cubic LaTe(100) on an orthorhombic La4O4Se3(110) substrate
functional: r2SCAN+rVV10
shortest distance across: 2.15 Å
interface dipole: -0.664 eV

tetragonal Hf2Si(101) on a zinc-blende AlSb(110) substrate
functional: r2SCAN+rVV10
shortest distance across: 2.56 Å
interface dipole: -0.931 eV

hexagonal Mg(0001) on a monoclinic ZrO2(110) substrate
functional: r2SCAN+rVV10
shortest distance across: 1.99 Å
interface dipole: 1.36 eV

hexagonal SrPd5(10-10) on a tetragonal AgGaSe2(110) substrate
functional: r2SCAN+rVV10
shortest distance across: 2.37 Å
interface dipole: 0.397 eV